Q: What does optB88-vdW//r2SCAN+rVV10 give for the reaction [C5H7O2]* + WF6 → F* + [C5H7O2]WF5* at a full inhibitor layer of acetylacetone (enol) (bound by Hacac → C5H7O2* + ½ H2; 2.7 per nm²) on bare W(110) (1.48 nm² cell) (remark: not checked against measurements; the adsorbed precursor is ionized, so this holds only at about one per cell)?
A: The activation barrier (from the adsorbed state) is 1.60 eV.

Task: estimate the r2SCAN+rVV10 result for H2 adsorbed on methylated amorphous SiO2 (a model of SiOCH), with 2.8 Si-CH3 and 1.4 OH per nm², carrying the product of O-H* + CoCp(CO)2 → O-Co(CO)2* + CpH (1.45 nm² supercell) (remark: one patch of a glass that a learned potential made; the slab may have a lower form).
Answer: change in the cell's dipole moment on adsorption (positive if its positive end points outward) 0.14 e Å, zero-point correction to the adsorption energy 0.15 eV and harmonic entropy of adsorption (250 °C, 1 bar) -110 J/(mol K)

Q: What does r2SCAN+rVV10 give for tricarbonyl(trimethylenemethane)ruthenium adsorbed on chlorinated monoclinic HfO2(-111) slab with a terminal Cl density of 2.3 nm⁻² and a bridging Cl density of 6.9 nm⁻² (1.31 nm² supercell) (remark: not checked against measurements; includes the strain of a crowded layer)?
A: The molecular adsorption energy (negative if bound) is -0.51 eV.

Task: estimate the transition-state theory on optB88-vdW//r2SCAN+rVV10 result for the reaction [C4H10O3P]H* + HfCl4 → [C4H10O3P]HfCl3* + HCl at a full inhibitor layer of butylphosphonic acid (bound by BuPO3H2 → PC4H10O3* + ½ H2; 5.7 per nm²), less one molecule per cell, on bare Ru(0001) (1.57 nm² cell, gas at 10 Pa) (remark: not checked against measurements; the reference layer relaxed to a lower form; with estimated vibrations).
Answer: Arrhenius activation energy of desorption of the gaseous product (250 °C) 0.35 eV and log10 of the rate constant of desorption of the gaseous product in s⁻¹ (250 °C) 12.2

Q: What does transition-state theory on rev-vdW-DF2//r2SCAN+rVV10 give for tricarbonyl(trimethylenemethane)ruthenium adsorbed on a full inhibitor layer of dichlorodimethylsilane (bound by SiMe2Cl2 → SiC2H6Cl* + Cl*; 1.7 per nm²), less one molecule per cell, on bare TiN(100) (1.78 nm² cell, gas at 10 Pa) (remark: not checked against measurements; its electronic state is in doubt; with estimated vibrations)?
A: The log10 of the equilibrium fractional coverage by the intact molecule, ignoring reactions (250 °C) is -6.4.

Task: estimate the transition-state theory on r2SCAN+rVV10 result for the reaction Ru(tmm)(CO)3 → Ru(tmm)(CO)2* + CO* (Ru(tmm)(CO)3 = tricarbonyl(trimethylenemethane)ruthenium) at a full inhibitor layer of imidazole (bound by imidazole → C3H3N2* + ½ H2; 6.1 per nm²), less one molecule per cell, on bare Cu(111) slab (A = 1.48 nm², P = 10 Pa) (remark: not checked against measurements; a surface atom is drawn up, over an unknown barrier; an unconfirmed saddle; the product can fall back, so it assumes a further step that takes 1 s; with estimated vibrations).
Answer: log10 of the net rate per site in s⁻¹, ignoring competing reactions (150 °C) -28.0, log10 of the net rate per site in s⁻¹, ignoring competing reactions (250 °C) -25.2 and log10 of the net rate per site in s⁻¹, ignoring competing reactions (350 °C) -23.2

Q: What does transition-state theory on r2SCAN+rVV10 give for acetylacetone (enol) adsorbed on bare cubic TaN(100), distorted (1.54 nm² supercell) (remark: not checked against measurements; a structure isn't fully relaxed; the ideal slab's distortion is peculiar to this cell)?
A: The Arrhenius activation energy of molecular desorption (250 °C) is 3.41 eV, the log10 of the prefactor of molecular desorption in s⁻¹ (250 °C) is 20.2, the log10 of the rate constant of molecular desorption in s⁻¹ (150 °C) is -20.4, the log10 of the rate constant of molecular desorption in s⁻¹ (250 °C) is -12.6, the log10 of the rate constant of molecular desorption in s⁻¹ (350 °C) is -7.4 and the log10 of the rate constant of molecular desorption in s⁻¹ (450 °C) is -3.6.

Q: What does optB88-vdW//r2SCAN+rVV10 give for the reaction O-[C4H12NSi]* + MoO2(acac)2 → O-MoO(acac)2(O[C4H12NSi])* (MoO2(acac)2 = bis(acetylacetonato)dioxomolybdenum) at a full inhibitor layer of bis(dimethylamino)dimethylsilane (bound by SiMe2(NMe2)2 + H* → SiC4H12N* + C2H7N; 1.8 per nm²) on amorphous Al2O3 surface with an OH density of 7.2 nm⁻² (1.11 nm² supercell) (remark: not checked against measurements; one patch of a glass that a learned potential made; the slab has a lower form)?
A: The transition-state energy (relative to the separated reactants) is 1.49 eV and the reaction energy (from the separated reactants to the adsorbed products) is -0.81 eV.